Formula	Case	Method	WBI between Ir and the ligand's donor O	Minimum Ir–water Wiberg bond order	WBI_max(Ir–OH₂)
[Ir(NO3)(H2O)5]2+ cation in aqueous media	octahedral, singlet, ligand bound by 1 O; ligand, in any protonation state: nitrate	ωB97M-V/SMD//B3LYP-D4 with no outer waters	0.44	0.36	0.40